DFT results

We ran HSE06 ΔSCF on r2SCAN geometries on the vacancy-Y pair (VO–YZr) in zircon (ZrSiO4) (charge +1, atom: Zr with 7 O at 2.07 to 2.40 Å, 2.4 Å from the defect) (remark: such values missed their lab check, which had only other elements) and found that its Zr 3d XPS chemical shift relative to the defect-free host is 0.53 eV.